Calculated properties

- Ag4Cu3Pd3 (Cmmm): DFT-r2SCAN density of states within about 0.4 eV of the Fermi level 0.307 states/eV per atom